DFT results

We ran GGA-PBEsol on MgZnO2 (R3m, rhombohedral) and found that its configurational energy relative to the ordered P3m1 structure containing 17% unlike pairs is -8.136 meV per atom.
We ran GGA-PBE on Ga3PAs2 (P3m1, trigonal) (P3m1 configuration, 33% heteroatomic pairs) and found that its configurational energy relative to the ordered P3m1 structure containing 17% unlike pairs is 0.086 meV per atom.
When In4Se3S (P-6m2, hexagonal) is calculated with optB88-vdW, the configurational energy relative to the ordered P3m1 structure containing 17% unlike pairs is 0.019 meV per atom.
When Ga2AlN3 (P3m1) (P3m1 order with 33% unlike pairs) is calculated with optB88-vdW (remark: doubtful: it includes the strain energy of another functional's geometry), the configurational energy relative to the ordered P3m1 structure containing 17% unlike pairs is -0.168 meV per atom.
When MgZn2O3 (P6_3mc, hexagonal) is calculated with MACE-MPA-0 (machine-learned potential), the configurational energy relative to the ordered P3m1 structure containing 17% unlike pairs is -0.889 meV per atom.
When GaAl2N3 (P6_3mc, hexagonal) is calculated with DFT-LDA, the configurational energy relative to the ordered P3m1 structure containing 17% unlike pairs is 1.084 meV per atom.
When GaAlAs2 (P3m1, trigonal) (P3m1 configuration, 33% heteroatomic pairs) is calculated with PBE0 (remark: doubtful: it includes the strain energy of another functional's geometry), the configurational energy relative to the ordered P3m1 structure containing 17% unlike pairs is 0.785 meV per atom.
When NbW2C3 (P63/mmc) is calculated with WC (remark: doubtful: it includes the strain energy of another functional's geometry), the configurational energy relative to the ordered P3m1 structure containing 17% unlike pairs is -442.8 meV per atom.